* α-cristobalite SiO2(101) with 4.9 single silanols per nm², band of the Si-O stretch of OH bonded to Hf and Si (one mode per cell) at the reacting site after the step O-H* + Hf(OEt)4 → O-Hf(OEt)3* + EtOH, 1.6 nm² cell: r2SCAN+rVV10 (remark: such values missed their lab check in r2SCAN+rVV10; the product may have lower forms) ν̃_harm 886 cm⁻¹, harmonic wavenumber after deuteration (H → D) 882 cm⁻¹